Calculated properties

With harmonic transition-state theory on RPBE//rev-vdW-DF2, we obtain for the reaction AlH(CH3)2* → AlH(CH3)* + CH3* on Al-terminated RuAl(100) precovered with 3.1 (Cp) per nm² (1.61 nm² cell) (remark: no saddle, and the path may rise further) a log10 of the backward rate constant in site⁻¹ s⁻¹ at 300 °C and unit coverages of 7.4.

Calculations on the recoil ejection of Cl from the surface of clean Ge(100)-p(2×2) buckled-dimer surface after addition of 3.1 HCl per nm² (T = 0 K, cell area A = 1.28 nm², E$_{recoil}$ = 4.051 eV, outward and ⊥ surface, outermost Cl bound to 1 surface Ge, single trajectory) with r2SCAN molecular dynamics yield a peak pull-back force F$_{max}$(Cl) of 2.24 eV/Å, an outward normal displacement of Cl at peak force of 0.58 Å, an exit angle relative to the surface normal as the chlorine breaks free of 20 deg, a tangential kinetic energy of the chlorine atom as it breaks free of the surface of 0.06 eV, a slab KE as Cl clears the surface of 0.13 eV and a max atomic displacement (slab atoms, at the time of Cl escape) of 0.38 Å.

With rev-vdW-DF2//r2SCAN+rVV10, we obtain for the reaction SiH4(g) → SiH3* + H* (dissociative adsorption) at two atoms of one trimer (bare As and bare As) on clean GaAs(111)B-(2×2) surface (1.66 nm² slab cell) (remark: not checked against measurements) an adsorption energy prior to reaction, negative for binding of -0.24 eV.

With HSE06 on r2SCAN geometries, we obtain for an H atom (neighbours Ga at 1.57 Å (which has 3 O), Zn at 1.99 Å (3 O); nearest O at 2.54 and 2.56 Å) at an O vacancy holding two H (charge 0; as two H on metals; the missing O was bonded to 1 Ga and 3 Zn; nearest metals Ga at 1.7 Å, Zn at 2.2 Å, Zn at 2.4 Å, Zn at 2.5 Å and Zn at 3.3 Å) in amorphous Ga-Zn oxide (Ga:Zn = 1:2) (remark: such values missed their lab check, which had only other elements; a learned potential made the glass; includes a lasting rearrangement of the glass) a ²H C_Q of 0.076 MHz and a η$_Q$ of 0.17.

With PBEsol (partly with r2SCAN force constants) + T-matrix and Boltzmann transport, we obtain for a substitutional Pt impurity at the Zn site in zincite (zinc oxide) (neutral, 2 unpaired electrons, off-centre Pt, 1×10²⁰ cm⁻³ defects) (remark: the same calculation in r2SCAN missed its lab check; leaves out scattering by the defect's spin or reorientation; the longest shear waves are probably too slow; sensitive to a small gap between the defect's levels) an average phonon-defect scattering rate at 0.5 THz of 0.62 ns⁻¹ and an average phonon-defect scattering rate at 1 THz of 180 ns⁻¹.

With rev-vdW-DF2, we obtain for Rh(Me-amd)(CO)$_2$* → Rh(CH$_3$NC(CH$_3$)NCH$_2$)(CO)$_2$* + H* over Rh(111) at 5.1 preadsorbed C$_2$H$_5$ per nm² (1.57 nm² cell, Me-amd: N,N'-dimethylacetamidinate) (remark: this method missed its lab check on clean surfaces' barriers) a transition-state energy relative to that on the clean surface, both referenced to the gas phase of 2.33 eV.

Calculations on the band of the antisymmetric stretch of H bonded to B and Ru (mixed with the symmetric stretch of H bonded to B and Ru; the lower in wavenumber of 2 such; one mode per cell) at the reacting site after the step BH3 → BH2* + H* on bare Ru(0001) (1.0 nm² cell) with r2SCAN+rVV10 (remark: such values missed their lab check in r2SCAN+rVV10; the product may have lower forms) yield an ω$_{harm}$ of 823 cm-1 and a harmonic wavenumber with deuterium substituted for hydrogen of 620 cm-1.

With HSE06 on r2SCAN geometries, we obtain for Mg on Si's site at the Si core of the Frank partial of vacancy type in silicon carbide (SiC) [P6$_3$mc] (polytype 4H, Burgers vector b = 1/4[0001], line sense ⟨11-20⟩, fault lying in (0001), best core structure located, defects 12.3 Å apart along the core) (remark: the same calculation in r2SCAN missed its lab check in Si; the clean core has a lower form, which was corrected for; the core shifts or is rebuilt, so it depends on the defects' spacing) an E$_b$ to the dislocation (E$_b$ > 0 attractive), E$_F$ at midgap, q$_{core}$ = 0, q$_{bulk}$ = -2 of 2.92 eV, a binding energy to the dislocation in charge state +1 (positive = attractive) of 4.89 eV, a binding energy to the dislocation in charge state 0 (positive = attractive) of 4.24 eV, a binding energy to the dislocation in charge state -1 (positive = attractive) of 3.20 eV and a binding energy to the dislocation in charge state -2 (positive = attractive) of 2.18 eV.